Calculated properties

| formula | space group | method | remark | result |
|---|---|---|---|---|
| TiTaCu | P4/nmm | HISS | without LO-TO splitting | highest phonon wavenumber at q = 0 (without LO–TO splitting) 262 cm^-1 |
| Pt2Ag3Au3 | Fmmm | PET-OMAD-S (machine-learned potential) | - | E_form 0.00 eV per atom |